Simulation summary

## C2H14N2O16P4Sc2 (P2/c, #13)
HSE06 results
theoretical minimum vertical gap between the valence and conduction bands: 7.23 eV
theoretical Eg (with SOC): 7.21 eV

## EuTiF6 (Fm-3m, #225)
r2SCAN results
theoretical minimum vertical gap between the valence and conduction bands: 0.18 eV

## Cs2KAu3As2 (R-3m, #166)
HSE06 results
theoretical minimum vertical gap between the valence and conduction bands: 2.00 eV
theoretical Eg (with SOC): 1.69 eV
theoretical spin-orbit-corrected direct band-gap energy: 1.97 eV

## LaInTe2 (R-3m, #166)
HSE06 results
theoretical minimum vertical gap between the valence and conduction bands: 1.56 eV
theoretical Eg (with SOC): 0.52 eV
theoretical spin-orbit-corrected direct band-gap energy: 1.46 eV